DFT results

Compound	Space group	Theory	Remark	Compression modulus [GPa]
trigonal VTa3CN3	P3m1, trigonal	SevenNet-l3i5 (machine-learned potential)	-	327
PbSnSSe	Pmm2	PET-OMAD-S (machine-learned potential)	-	42
rhombohedral MoZn2	R-3m, rhombohedral	PET-MAD-S 1.6 (machine-learned potential)	doubtful: the cell is unstable against strain in DFT	133
Sc4InN2S	P-6m2	PET-MAD-S 1.6 (machine-learned potential)	-	106